We ran HSE06-D3//r²SCAN+rVV10 on ZnEt2 adsorbed on amorphous Ta2O5 with 4.7 OH per nm² (adsorbed without dissociation, 0.79/nm²) (remark: not checked against measurements; one small patch, and a learned potential made the glass; the surface is metastable, as it has a lower form) and found that its adsorbate binding energy Eb (more negative = stronger binding) is -1.11 eV.

When the Cr_Ni-V_Ni associate in nickel (No. 225) (lowest-energy structure on the migration pathway) is calculated with PBEsol (remark: a rival form or path lies close; the same calculation in RPBE missed its lab check), the lowest principal value of the force dipole tensor (positive when it dilates the crystal) is -5.3 eV, the P2, elastic dipole tensor eigenvalue with P1 ≤ P2 ≤ P3 (positive for expansion) is -4.5 eV and the largest principal value of the elastic dipole tensor (positive for lattice expansion) is -4.4 eV.

We ran r²SCAN with half a core hole on an O atom (of a hydroxyl; neighbours Zn at 2.14 Å (which has 5 O), In at 2.18 Å (5 O), In at 2.36 Å (6 O), In at 2.50 Å (6 O); H at 0.978 Å; 0.98 Å from the defect) at interstitial H (charge +1; as a hydroxyl; nearest metals In at 2.3 Å, In at 2.5 Å, In at 2.6 Å, Zn at 2.7 Å and In at 2.8 Å) in amorphous mixed oxide of indium, gallium and zinc in the atomic proportions 3:2:1 (convolved with a 1 eV broadening function, energies calibrated on the observed peak of ZnO) (remark: such values missed their lab check; a learned potential made the glass) and found that its O K-edge absorption threshold (taken at a cross-section of 0.25 Mb) is 533.48 eV, its centroid energy of the O K-edge absorption spectrum between 528 and 548 eV is 540.21 eV, its energy of the 1st of 3 peaks in the oxygen K-edge X-ray absorption spectrum is 534.8 eV, its energy of the 2nd of 3 maxima in the oxygen K-edge X-ray absorption spectrum is 539.1 eV and its hν at O K-edge XAS peak 3 of 3 is 540.8 eV.

When the Ru_Cd defect in zinc-blende cadmium telluride (No. 216) (N↑ − N↓ equivalent to 3 μB at q = +1 and 4 μB at q = 0, higher-lying local minimum at q = +1) is calculated with r2SCAN (remark: a lower electronic state was found; such barriers missed their lab check, and real ones can be far lower), the classical electron-capture energy barrier from the crossing of the configuration-coordinate curves, initial charge +1 is 0.56 eV.